Simulation summary

When ordered Ta0.5Nb0.5WSe0.5S3.5 (Pm) is calculated with rev-vdW-DF2 (remark: doubtful: it includes the strain energy of another functional's geometry), the ΔH_f is -1.03 eV/atom. When Mg3Zn3Te5Se (P31m) is calculated with PET-OMat-S+D3(BJ) (machine-learned potential), the ΔH_f is -0.61 eV/atom. We ran PET-OMat-S+D3(BJ) (machine-learned potential) on Al2InGa9N12 (P31m) and found that its ΔH_f is -0.72 eV/atom. We ran SevenNet-0 (machine-learned potential) on In2Ga4ScAlO12 (P1) and found that its ΔH_f is -2.16 eV/atom.